First-principles data

Within RPA@PBEsol, TiCrB4 [P6/mmm, No. 191] (remark: doubtful: it includes the strain energy of another functional's geometry) is found to have a formation energy from the elements of -0.68 eV atom⁻¹. Zr5NbC5 [C2/m, No. 12] (uniaxial strain ε = -0.75% along [001]) was studied in HSE06, where its mean density of states in a window of roughly ±0.4 eV centred on EF equals 0.258 states/eV per atom, its energy relative to the unstrained structure equals 0.902 meV atom⁻¹ and its longitudinal stress in uniaxial tension (+) or compression (−) equals -2.849 GPa. CoAu3In2 [Cm, No. 8] was studied in r2SCAN, where its magnetic moment equals 0.27 Bohr magnetons per atom. C5H9NO3S [P1, No. 1] was studied in PBEsol+D3(BJ), where its formation energy from the elements equals -0.57 eV atom⁻¹. Within HSE06, Rb2KAg3Sb2 [R-3m, No. 166] (biaxially strained by +2% in the (10-10) plane, cell otherwise fixed) is found to have a computed bandgap energy of 1.88 eV. Zr2Rh4CoNi [Cmmm, No. 65] was studied in PBEsol, where its mean density of states in a window of roughly ±0.2 eV centred on EF equals 1.021 states/eV per atom. Mg2Cd5STe6 [Cm, No. 8] (uniaxial strain ε = +2% along [010]) was studied in PBEsol, where its V/N equals 32.3 Å³/atom. CuAgIrBr6 [R3] was studied in r²SCAN+D3(BJ)-ATM (remark: doubtful: the smearing may have much effect on the result), where its magnetic moment equals 0.11 Bohr magnetons per atom. Within SevenNet-0 (machine-learned potential), LaCe2SnO [P4/mmm, No. 123] is found to have an elastic stiffness coefficient c44 of 14.47 GPa, a Hill-averaged Poisson ratio of 0.361, a polycrystalline longitudinal sound velocity of 3.580 km/s, a transverse sound velocity vt of the polycrystalline aggregate of 1.669 km/s and a Debye temperature from elastic constants of 192.9 K. C10H6N4O4 [Fmmm] was studied in v2-sregTM (remark: doubtful), where its harmonic mean of the directional hole effective masses equals 1.839 m0. KMg3CdP3 [Pmm2, No. 25] was studied in r2SCAN, where its V/N equals 23.9 Å³/atom. Ir2Rh4Al3Ga3 [Pmmm, No. 47] was studied in AM05 (remark: doubtful: it includes the strain energy of another functional's geometry), where its formation energy from the elements equals -0.83 eV atom⁻¹. ordered LaP0.2Sb0.8 [I4/mmm, No. 139] (+3.6% biaxial strain parallel to (001)) was studied in GAM, where its V/N equals 37.3 Å³/atom. MoWFe2As4 [Pm, No. 6] was studied in PET-OMat-S (machine-learned potential), where its formation energy from the elements equals -0.08 eV atom⁻¹. Ga4SiC4 [P63mc] (+0.75% biaxial strain in the (0001) plane) was studied in GLLB-SC, where its computed bandgap energy equals 1.55 eV. LaOs2Zn2C [P4/mmm, No. 123] was studied in PET-OMat-S (machine-learned potential), where its elastic stiffness coefficient c44 equals 74.38 GPa, its Hill-averaged Poisson ratio equals 0.260, its polycrystalline longitudinal sound velocity equals 4.975 km/s, its transverse sound velocity vt of the polycrystalline aggregate equals 2.832 km/s and its Debye temperature from elastic constants equals 370.1 K. BiAs2SbSe2Te4 [Pm, No. 6] was studied in rev-vdW-DF2, where its computed direct gap Eg,dir equals 0.199 eV. Within PBEsol, LiBa4Bi3O12 [Im-3m, No. 229] (uniaxial strain ε = -1% along [111]) is found to have a V/N of 15.2 Å³/atom. RbKAg2Cl6 [P-1, No. 2] was studied in r2SCAN (remark: doubtful: two programs disagree under PBEsol), where its V/N equals 28.6 Å³/atom. AlSeCl7 [P1, No. 1] was studied in r²SCAN+D3(BJ) (remark: doubtful), where its electron effective mass m* equals 4.94 m0. Within r²SCAN-L, Cu2CoS3 [Pmmn, No. 59] is found to have a mean density of states in a window of roughly ±0.4 eV centred on EF of 0.658 states/eV per atom. Within LDA, Li2SiO3 [Cmc2_1, No. 36] (uniaxial strain ε = +1.2% along [010]) is found to have a computed bandgap energy of 5.24 eV. CrFe2Ni5 [I4/mmm, No. 139] (biaxially strained by -3% in the (001) plane, cell otherwise fixed) was studied in r2SCAN (remark: doubtful: it relaxed to a cell whose proportions differ from the given one's by over 8%), where its mean density of states in a window of roughly ±0.2 eV centred on EF equals 0.890 states/eV per atom, its spin polarization near EF equals -14.63 %, its highest spin moment of any atom equals 2.986 μ_B, its energy relative to the unstrained structure equals 24.30 meV atom⁻¹ and its mean in-plane stress σ∥ (positive = tensile) equals -9.498 GPa. Within r²SCAN+rVV10, C18H10S4 [P-1] is found to have a harmonic mean of the directional hole effective masses of 2.033 m0.